Calculated properties

When a monoclinic CsCrP₂O₇(001) slab [P2₁/c] (O-terminated, with O and Cs beneath) is calculated with r²SCAN+U, the calculated forbidden gap width at the crystal surface is 2.09 eV.
We ran r2SCAN on the (11-20) surface of ferroelectric LiNbO3 [R3c] (ending in half a plane of O over half a plane of O and O) and found that its calculated forbidden gap width at the crystal surface is 3.79 eV.
We ran r2SCAN on a marcasite-type FeSe₂(101) slab [Pnnm] (Se-terminated, with Fe beneath) and found that its calculated forbidden gap width at the crystal surface is 0.79 eV.
We ran r2SCAN on the (100) surface of InGa2N3 [Cmc21] (ending in N over Ga) and found that its calculated forbidden gap width at the crystal surface is 1.39 eV.
We ran r²SCAN+rVV10 on a trigonal SrMn₂Sb₂(20-21) slab [P-3m1] (terminated by a half layer of Sr, with Mn beneath) and found that its calculated forbidden gap width at the crystal surface is 0.38 eV.
When a tetragonal Cd₃BeTe₄(001) slab [I-42m] (terminated by a half layer of Cd, with 2 Te beneath) is calculated with r²SCAN+rVV10, the calculated forbidden gap width at the crystal surface is 1.68 eV.
We ran r²SCAN+rVV10 on the (001) surface of Mg(NO3)2·2H2O [P21/c] (ending in O over half a plane of O and N) and found that its calculated forbidden gap width at the crystal surface is 3.42 eV.
We ran r2SCAN on a yavapaiite-type SrGe(PO₄)₂(11-2) slab [C2/m] (O-terminated, with O and 2 O beneath) and found that its calculated forbidden gap width at the crystal surface is 4.41 eV.
We ran r2SCAN on an orthorhombic AgCu₂PS₄(120) slab [Pmn2₁] (CuS-terminated, with Ag, S and 2 S beneath) and found that its calculated forbidden gap width at the crystal surface is 1.52 eV.
We ran r²SCAN+U on a tetragonal FeV₂O₄(101) slab [I4₁/a] (terminated by a half layer of V, with Fe beneath) and found that its calculated forbidden gap width at the crystal surface is 0.46 eV.
When an orthorhombic Ba₃Al₂P₄(011) slab [Pnma] (Ba-terminated, with P beneath) is calculated with r²SCAN+rVV10, the calculated forbidden gap width at the crystal surface is 1.56 eV.
We ran r²SCAN+rVV10 on the (110) surface of C12H8MnN4S2 [C2/c] (ending in 2 H (out of C3H2NS) over 2 C, C2H2, CNS, H, H, CH, C3NS (out of C3H2NS) and C) and found that its calculated forbidden gap width at the crystal surface is 1.53 eV.
We ran r2SCAN on a monoclinic Mg₂Ge₃O₈(100) slab [C2/m] (Mg-terminated, with 4 O beneath) and found that its calculated forbidden gap width at the crystal surface is 4.04 eV.
When a monoclinic VSe₄(010) slab [C2/c] (Se-terminated, with 2 Se beneath) is calculated with r²SCAN+rVV10, the calculated forbidden gap width at the crystal surface is 0.76 eV.
We ran r2SCAN on a hexagonal SrAgP(0001) slab [P6₃/mmc] (terminated by a half layer of Sr, with AgP beneath) (remark: The ionisation energy lies outside the usual range, so it may be wrong) and found that its calculated forbidden gap width at the crystal surface is 0.00 eV.
We ran r²SCAN+U on a monoclinic BaCaCrF₇(111) slab [P2/c] (terminated by 4 F, with 3 F beneath) and found that its calculated forbidden gap width at the crystal surface is 2.26 eV.